According to HSE06 ΔSCF on r2SCAN+rVV10 geometries, a surface Ti atom (bonded to 6 O, and to O of the adsorbate; 1.4 Å below the adsorbate-free surface's top heavy atom) beside adsorbed atomic O on bare TiO<sub>2</sub> anatase (101) surface (surface coverage 0.86 nm⁻²) (remark: less sure for a transition metal in a compound) has a titanium 2p3/2 core-electron binding energy shift (ΔCEBE) from the same level in the substrate of 0.14 eV.